crystal  space group  method  remark  formation energy [eV/atom]
TaHf3N  Pm-3m  PET-OMAD-S (machine-learned potential)  -  -0.78
Zr6CuP2  P-62m  r2SCAN meta-GGA  -  -0.81
ZnMnSn  P4/nmm  HSE06 hybrid DFT  not the ground state  -0.03
Al5Ag4Ni  P4/mmm  HSE06 hybrid DFT  doubtful: it includes the strain energy of another functional's geometry  -0.14
Sn3Pd6SrBa2  C2/m  DFT (PBEsol)  -  -0.69
Ga4Pt2CaSr  Amm2  OFR2  doubtful: it includes the strain energy of another functional's geometry  -0.77
Fr2CuAgTiSe4  C222  HSE06 hybrid DFT  -  -1.08
MoCu2Br6  R-3  DFT (PBEsol)  doubtful: it includes the strain energy of another functional's geometry  -0.52
CuHg2SbS4  I-42m  DFT (PBEsol)  -  -0.15
ZnCuY2  P4/mmm  HSE06 hybrid DFT  -  -0.32
Ba4P2O  Cmce  MACE-MPA-0 (machine-learned potential)  -  -1.45
Rh2LaP2  I4/mmm  HSE06 hybrid DFT  -  -1.27
ZnCuAs  P6_3mc  DFT (PBEsol)  -  -0.02
InSe3  P1  DFT-LDA  -  -0.24
YCa2S3  P-3m1  r2SCAN meta-GGA  -  -2.41
Ba4Zn2As3P  Cm  DFT (PBEsol)  -  -0.96